First-principles data

MgPt2In (Cmcm); r²SCAN+D3(BJ)+SOC; enthalpy of formation: -0.71 eV/atom
Ca2PdAu (Fm-3m), -0.5% biaxial strain in the (110) plane; hybrid DFT (HSE06); density of states N(E) averaged over approximately EF ± 0.2 eV: 0.342 states/eV per atom; mean Fermi velocity ⟨vF⟩: 8.486 10⁵ m/s; energy relative to the unstrained structure: 0.300 meV atom⁻¹; mean in-plane stress σ∥ (positive = tensile): -0.412 GPa
RhCdAuZn3 (I4/mmm); DFT (r2SCAN); enthalpy of formation: -0.24 eV/atom
ordered Cd0.5Hg0.5S0.5Te0.5 (R3m); HISS; volume: 29.7 Å3/atom
Heusler TaCo2Al; BLYP (remark: without LO-TO splitting); maximum zone-center phonon frequency (no LO-TO splitting): 277 cm^-1
Ti3Si (Pm-3n); DFT-PBEsol (remark: without LO-TO splitting); maximum zone-center phonon frequency (no LO-TO splitting): 319 cm^-1
AuCuIn2Te4 (I-42m), on the lattice of AgCuIn2Te4; r²SCAN+D3(BJ)-ATM; calculated band gap: 0.00 eV
MgRhPdZn (F-43m); MACE-MPA-0 (machine-learned potential); longitudinal sound velocity vl (polycrystalline): 4.834 km s⁻¹; polycrystalline transverse sound velocity: 2.539 km s⁻¹; θD from the mean sound velocity: 344.6 K